First-principles data

Task: estimate the GGA-PBEsol result for NiPt3 (space group I4/mmm).
Answer: total magnetic moment per atom 0.26 μB/atom

Task: estimate the r²SCAN result for OsSc₂Cl₂ (space group P3̄m1, #164).
Answer: total magnetic moment per atom 0.16 μB/atom

Task: estimate the r2SCAN+rVV10 result for MgLa₂Sb₄ (space group P4̄m2, #115).
Answer: total magnetic moment per atom 0.00 μB/atom

Task: estimate the r2SCAN+rVV10 result for SnCaCs₂Po₄ (space group I4̄2m, #121).
Answer: total magnetic moment per atom 0.00 μB/atom

Q: What does HSEsol give for LuLaN₂ (space group R3̄m, #166)?
A: The total magnetic moment per atom is 0.00 μB/atom.

Task: estimate the r²SCAN result for BiLiO₂ (space group C2/c, #15).
Answer: total magnetic moment per atom 0.00 μB/atom

Task: estimate the r2SCAN+rVV10 result for GdTe2O5Cl (space group I4/mmm).
Answer: total magnetic moment per atom 0.00 μB/atom

Q: What does HSE give for FeBa₃O₄ (space group P6₃/m, #176)?
A: The total magnetic moment per atom is 0.50 μB/atom.

Q: What does r²SCAN give for V₂SiB₂ (space group P6₃/mmc, #194)?
A: The total magnetic moment per atom is 0.00 μB/atom.

Q: What does r²SCAN give for Na3FeO2 (space group Imm2)?
A: The total magnetic moment per atom is 0.00 μB/atom.

Q: What does r²SCAN give for Pa₂BaO₆ (space group P6₃/mmc, #194)?
A: The total magnetic moment per atom is 0.00 μB/atom.

Q: What does LAK give for MgBeP2 (space group C2)?
A: The total magnetic moment per atom is 0.00 μB/atom.

Task: estimate the HSE result for BeCuBSe₃ (space group C222₁, #20).
Answer: total magnetic moment per atom 0.00 μB/atom

Q: What does r²SCAN give for BeLiB (space group P2₁/m, #11)?
A: The total magnetic moment per atom is 0.00 μB/atom.

Q: What does r²SCAN give for BaCdAu₂C₆N₆ (space group C2/m, #12)?
A: The total magnetic moment per atom is 0.00 μB/atom.

Q: What does GGA-PBE give for Mn₂CuNa₃S₄ (space group I4̄2m, #121)?
A: The total magnetic moment per atom is 0.00 μB/atom.

Q: What does r2SCAN+U give for VFeSr₂O₆ (space group Cmmm, #65)?
A: The total magnetic moment per atom is 0.00 μB/atom.

Task: estimate the r2SCAN+rVV10 result for BeLiPS₄ (space group I4̄, #82).
Answer: total magnetic moment per atom 0.00 μB/atom

Task: estimate the r2SCAN+rVV10 result for PtO₂ (space group P2₁/c, #14).
Answer: total magnetic moment per atom 0.00 μB/atom

Task: estimate the GGA-PBEsol result for MnPt₂C₄N₄ (space group P1̄, #2).
Answer: total magnetic moment per atom 0.00 μB/atom

Q: What does HSE give for CaZnC₂O₆ (space group R32, #155)?
A: The total magnetic moment per atom is 0.00 μB/atom.

Task: estimate the PBE0 result for CaHfF6 (space group Fm-3m).
Answer: total magnetic moment per atom 0.00 μB/atom

Task: estimate the GGA-PBEsol result for SnIn₂Co₃ (space group P6/mmm, #191) (remark: the magnetic order is undecided).
Answer: total magnetic moment per atom 0.27 μB/atom

Task: estimate the GGA-PBE result for Cs₃OCl (space group Pnma, #62).
Answer: total magnetic moment per atom 0.00 μB/atom

Task: estimate the r²SCAN result for Co₄CeB (space group P6/mmm, #191).
Answer: total magnetic moment per atom 0.54 μB/atom
In experiments on it, the saturation moment per atom is 0.183 μB (Co4CeB type).

Q: What does r²SCAN give for Ni₂LiSi₂ (space group Pbcm, #57)?
A: The total magnetic moment per atom is 0.00 μB/atom.

Task: estimate the r²SCAN result for W₂V₂Ba₆O₁₇ (space group P6₃/mmc, #194).
Answer: total magnetic moment per atom 0.00 μB/atom

Task: estimate the r2SCAN+U result for RuNiBa₂O₆ (space group C2/m, #12).
Answer: total magnetic moment per atom 0.00 μB/atom

Task: estimate the r²SCAN result for Fe₂MgSc₃Si₄ (space group Cm, #8).
Answer: total magnetic moment per atom 0.02 μB/atom

Task: estimate the GGA-PBE result for SbF₃ (space group R3̄, #148).
Answer: total magnetic moment per atom 0.00 μB/atom

Q: What does r²SCAN give for SrFeN (space group Cmcm)?
A: The total magnetic moment per atom is 0.00 μB/atom.

Task: estimate the r2SCAN+U result for RuTiFeO₆ (space group Cmmm, #65).
Answer: total magnetic moment per atom 0.22 μB/atom